At the r²SCAN level, La2Pt3NiIn2 in P3m1, trigonal shows a formation enthalpy of -0.86 eV per atom. According to HSE06, the (100) surface plane of Ag2ZnIn in I4/mmm, tetragonal (6.2-Å-thick slab) (remark: doubtful) has a near-Fermi-level density of states (DOS, window half-width ≈ 0.2 eV) of 0.398 states/eV per atom. According to HSE06, the (100) surface of TaNb2O6 in P42/mnm (9.8 Å film) (remark: doubtful: it includes the strain energy of another functional's geometry) has a surface energy γ of 0.80 J m⁻². According to r²SCAN, the (100) surface plane of Zr4CoPt in I422, tetragonal (9.7-Å-thick slab) has a work function φ of 2.81 eV. At the HSE06 level, a neutral H vacancy defect (v_H) in Cs3CoH6 in Fm-3m, cubic (periodic cell with 30 atoms) shows a calculated maximum gap around the Fermi energy of 2.519 eV, a calculated gap between the highest occupied and lowest unoccupied levels of 2.519 eV, a total spin moment per cell of 1 μ_B and a maximum atom-resolved spin moment of 0.885 μ_B. At the PBEsol level, GeSi3C in R-3m, rhombohedral shows a formation enthalpy of 0.39 eV per atom. At the r²SCAN level, Sr3Mg3Sn2O in P1, triclinic shows a formation enthalpy of -0.92 eV per atom. According to HSE06, Al2Si2S3O3 in P1, triclinic has a nearest-neighbor distance averaged over S atoms of 2.147 Å.